## CsNaSe<sub>3</sub>Ti (space group Cmcm, No. 63)
r2SCAN+rVV10 results
E(VB) − E(VB−1): 0.04 eV

## LaO<sub>2</sub>SeY (space group P2<sub>1</sub>/m, No. 11)
r²SCAN results
E(VB) − E(VB−1): 0.27 eV

## Cl<sub>4</sub>PbSr (space group I4<sub>1</sub>/amd, No. 141)
r2SCAN+rVV10 results
E(VB) − E(VB−1): 0.00 eV

## Bi<sub>2</sub>S<sub>6</sub>SnTl<sub>2</sub> (space group P-31m, No. 162)
r2SCAN+rVV10 results
E(VB) − E(VB−1): 1.08 eV

## Cl<sub>5</sub>Cs<sub>2</sub>GeLi (space group Cmc2<sub>1</sub>, No. 36)
r2SCAN+rVV10 results
E(VB) − E(VB−1): 0.00 eV

## Cl<sub>6</sub>KMgSc (space group P-31c, No. 163)
r2SCAN+rVV10 results
E(VB) − E(VB−1): 0.00 eV

## Al<sub>5</sub>Bi<sub>3</sub>S<sub>12</sub> (space group Ia-3d, No. 230)
r²SCAN results
E(VB) − E(VB−1): 0.00 eV

## AuRbS<sub>3</sub> (space group C2/c, No. 15)
r2SCAN+rVV10 results
E(VB) − E(VB−1): 0.18 eV

## O<sub>2</sub>S (space group Aea2, No. 41)
r2SCAN+rVV10 results
E(VB) − E(VB−1): 0.12 eV

## C<sub>24</sub>H<sub>18</sub>N<sub>6</sub>O<sub>2</sub> (space group P-1, No. 2)
r2SCAN+rVV10 results
E(VB) − E(VB−1): 0.03 eV

## C<sub>2</sub>H<sub>2</sub>N<sub>6</sub> (space group P2<sub>1</sub>/c, No. 14)
r2SCAN+rVV10 results
E(VB) − E(VB−1): 0.00 eV

## C15H12BrClN2O3 (space group Cc)
r2SCAN+rVV10 results
E(VB) − E(VB−1): 0.00 eV